DFT results

formula	symmetry	case	theory	remark	result
AlLiGe$_7$	P$\bar{4}$3m, No. 215	-	DFT-r2SCAN	-	ΔH$_f$ -0.1 eV per atom
LuBO3	Cmcm	(010) surface	DFT-r2SCAN	-	surface energy γ 1.0 J m⁻²
ordered AgIn$_{0.5}$Ga$_{0.5}$Te$_{1.5}$Se$_{0.5}$	P1, No. 1	-	DFT-HSE06	-	theoretical E$_g$ 1.1 eV
Ta4OsSb4	I4/m	-	r²SCAN, intrinsic part, bands filled at 300 K	-	collinear spin Hall conductivity from r2SCAN with spins parallel to the spin current 37 ħ/e S/cm; spin Hall conductivity σ$_{SH}$ from the r2SCAN meta-GGA -128 ħ/e S/cm
ordered Sn$_3$Sb$_{0.5}$As$_{3.5}$	R$\bar{3}$, No. 148	-	a calculation of the electrons' pair interaction (RPA screening on LDA's bands, with Morel-Anderson retardation)	-	μ* (ħω_ph = 25 meV) 0.07
TmCaNaS$_3$	Imm2, No. 44	-	r²SCAN+rVV10	4f moments left out	total magnetic moment per atom 0.0 μB/atom
ZnMg$_6$C$_3$	Ia$\bar{3}$, No. 206	-	DFT-r2SCAN	-	shear modulus G 29 GPa; Young's modulus 77 GPa
HgTe$_6$	C2, No. 5	-	r²SCAN+rVV10	-	lattice contribution to the thermal conductivity along a at 300 K (Boltzmann transport, r2SCAN functional) 0.56 W m⁻¹ K⁻¹; component of the lattice thermal conductivity tensor along b at 300 K (DFT-r2SCAN, BTE) 0.48 W m⁻¹ K⁻¹; κ$_L$,c(300 K) from DFT (r2SCAN) + phonon BTE 0.66 W m⁻¹ K⁻¹; phonon MFP at 50% of cumulative κ$_L$ at 300 K from the Boltzmann transport equation with r2SCAN 17.8 nm; isotope-pure κ$_{ph}$ at T = 300 K, averaged over directions (BTE, r2SCAN) 0.57 W m⁻¹ K⁻¹; Γ$_{4ph}$/Γ$_{total}$ of heat-carrying phonons at 300 K (r2SCAN, BTE) 19.2 %
stannite-type ZnCu$_2$SiTe$_4$	-	temperature: 600, bands: hse06, carriers: holes, doping: 19	AMSET without the carriers' screening of phonons (r²SCAN's bands fitted to HSE06's, with spin-orbit coupling)	-	thermoelectric power from AMSET for 10¹⁹ holes/cm³ at 600 K 346 uV/K; (S²σ)_max for hole doping (AMSET, T = 600 K) 30.4 μW/(cm K²); peak thermoelectric power factor (PF) for holes along the most favorable axis calculated with AMSET at 600 K 30.7 μW/(cm K²); p-type power factor anisotropy at 600 K (AMSET, best-axis peak over worst-axis value at the same doping) 1.0; peak p-type ZT at 600 K with an assumed lattice thermal conductivity 1.04
Be$_3$ZnTe$_4$	I2$_1$2$_1$2$_1$, No. 24	(014)-oriented surface	DFT-r2SCAN	-	surface energy γ 0.4 J m⁻²
Nb$_2$MgO$_4$	Pnnm, No. 58	-	DFT-HSE06	-	total magnetic moment per atom 0.0 μB/atom
IrP$_3$O$_9$	Cc, No. 9	-	DFT-HSE06	-	theoretical smallest direct gap 4.32 eV; mass density 4.46 g/cm3; formation energy with respect to competing phases 15 meV atom⁻¹
MnNi4Be3	P4/mmm	-	DFT-r2SCAN	-	total magnetic moment per atom 0.0 μB/atom
Nb$_4$In$_2$O$_{11}$	R$\bar{3}$c, No. 167	-	DFT-r2SCAN	-	ΔH$_f$ -2.5 eV per atom
AlSiHSe	P$\bar{3}$m1, No. 164	-	r²SCAN+rVV10	-	bulk modulus B$_0$ 26 GPa
LiBe2AlS4	I-42m	-	DFT-r2SCAN	-	mass density 2.23 g/cm3; atomisation energy per atom 4.36 eV per atom
In2Ga3O7	P21/m	-	DFT-r2SCAN	-	ΔH$_f$ -1.9 eV per atom
Al4Sb3As	P-43m	(331) surface	r²SCAN+rVV10	may be polar	surface energy γ 1.0 J m⁻²
AgCuLi$_4$Sb$_2$	I$\bar{4}$2d, No. 122	-	r²SCAN+rVV10 with the gap of HSE06, with independent particles	-	film k at 365 nm 2.69; real part of the film's complex refractive index at 365 nm 4.07
Bi$_2$Sn$_2$Mg$_2$YCa	P4mm, No. 99	-	DFT-r2SCAN	-	total magnetic moment per atom 0.0 μB/atom
CdTe	-	-	DFT-HSE06	-	total magnetic moment per atom 0.0 μB/atom
Bi$_4$ThAc$_3$	Cmmm, No. 65	-	DFT-r2SCAN	-	total magnetic moment per atom 0.0 μB/atom
AlCo$_2$Fe$_3$	P4/mmm, No. 123	-	DFT-r2SCAN	-	V/N 12 Å³/atom
SmPd4Au5	P4/m	-	DFT-r2SCAN	-	r2SCAN square-wire resistivity ρ (w = 8 nm, T = 300 K) 29.6 uOhm cm